| Crystal | Symmetry | Functional | Result |
|---|---|---|---|
| SrPdBi | Pnma, No. 62 | r2SCAN+rVV10 | C44 34.9 GPa; C55 30.4 GPa; C66 27.7 GPa |
| Ir4ZnAl3 | R-3m | r²SCAN | C11 432 GPa; C12 160 GPa; C13 154 GPa; C33 434 GPa; C44 131 GPa; C14 -8.6 GPa |
| MgPd6Cu | P4/mmm, No. 123 | r²SCAN | C11 189 GPa; C12 145 GPa; C13 144 GPa; C33 192 GPa; C44 67.3 GPa; C66 66.1 GPa |
| Ca5TiSn4(BO3)10 | P-1, No. 2 | r²SCAN | C11 287 GPa; C12 67.3 GPa; C13 107 GPa; C22 172 GPa; C23 101 GPa; C33 219 GPa |
| Ca3Au4In7 | C2/m, No. 12 | r²SCAN | C46 2.4 GPa |
| bismuth orthoniobate (BiNbO4) | C2/c, No. 15 | r²SCAN | C44 54.0 GPa; C55 44.5 GPa; C66 45.8 GPa; C15 26.2 GPa; C25 12.5 GPa; C35 -19.2 GPa |
| V4GaSnN2 | P-6m2 | r²SCAN | C11 191 GPa; C12 78.4 GPa; C13 80.7 GPa; C33 247 GPa; C44 81.4 GPa |
| TaMo4Se10 | P1, No. 1 | r2SCAN+rVV10 | C24 -2.1 GPa; C25 1.8 GPa; C26 -0.6 GPa; C34 -30.2 GPa; C35 -2.8 GPa; C36 -3.1 GPa |
| SrRh2GaGe | P4/nmm, No. 129 | r²SCAN | C11 172 GPa; C12 77.6 GPa; C13 95.0 GPa; C33 158 GPa; C44 47.6 GPa; C66 51.0 GPa |
| silver(I) nitrite (AgNO2) | C2, No. 5 | r2SCAN+rVV10 | C11 58.2 GPa; C12 46.3 GPa; C13 25.8 GPa; C22 174 GPa; C23 30.4 GPa; C33 46.8 GPa |
| CuMg2AlSe4 | I-42m, No. 121 | r²SCAN | C11 75.1 GPa; C12 48.9 GPa; C13 49.5 GPa; C33 79.9 GPa; C44 29.1 GPa; C66 33.2 GPa |
| EuP6N12H4 | Fmm2, No. 42 | r²SCAN | C11 204 GPa; C12 51.3 GPa; C13 64.8 GPa; C22 165 GPa; C23 45.8 GPa; C33 243 GPa |